When SrHSeBr (Cmc21) (on the lattice of BaHSeBr) is calculated with HSE06, the calculated lowest direct bandgap is 4.380 eV.
We ran PBEsol+D3(BJ) on Cu2CdSiTe4 (Ama2) (+2.25% shear strain between [100] and [010]) and found that its calculated lowest direct bandgap is 0.358 eV.
We ran HSE06+D3 on ZrSn2S4Se2 (C2/m) (-1.5% (001) biaxial strain) and found that its calculated lowest direct bandgap is 1.375 eV, its E_strained − E_unstrained is 5.127 meV atom⁻¹ and its direction-averaged in-plane stress σip (positive for tension) is -2.242 GPa.
We ran HSE12s on carbon diselenide (CSe2) (Cmce) and found that its calculated lowest direct bandgap is 2.744 eV and its optical transition energy (median) is 4.098 eV.
We ran SCAN+rVV10 on C10H6Cl2N2S2 (P-1) (under 4 GPa) and found that its calculated lowest direct bandgap is 2.356 eV.
When H8N2ClF (F-43m) (at 2.5 GPa) is calculated with BEEF-vdW, the calculated lowest direct bandgap is 5.680 eV.
When MoSiGe (P3212) is calculated with TPSS (remark: doubtful: the gap is so narrow that the bands may be crossed or inverted), the calculated lowest direct bandgap is 0.446 eV.
When SiGe (P-4m2) ((100)-plane biaxial strain: +1.5%, cell clamped out of plane) is calculated with HSE06, the calculated lowest direct bandgap is 1.135 eV, the optical transition energy (median) is 4.494 eV, the E_strained − E_unstrained is 5.954 meV atom⁻¹ and the direction-averaged in-plane stress σip (positive for tension) is 3.061 GPa.